DFT results

- Hf₃SSe₅ (P3m1), As_Se center (site 1 of 5), 1 in 20: r2SCAN+D3(BJ) (remark: doubtful: the moment doesn't fit the electron count, so bands are partly filled on this k-mesh) net spin magnetization integrated over the cell 0.551 μB, max. atomic spin moment ms 0.097 μB
- HfZrSe4 (P-3m1), neutral Hf-on-Zr antisite, 24-atom cell, from the pure elements: PET-OMat-S (machine-learned potential) (remark: doubtful: it includes the strain energy of another functional's geometry) formation enthalpy 0.0 eV
- ZrSnS₄ (P2/m), P_S center (next to 1 Sn and 2 Zr), 1 in 16: PBE+D3(BJ) ΔE_sub 1.8 eV
- Cd₂ZnS₃ (P3m1), Al_Zn center (site 1 of 2), 1 in 6: MACE-MPA-0 (machine-learned potential) ΔE_sub -0.2 eV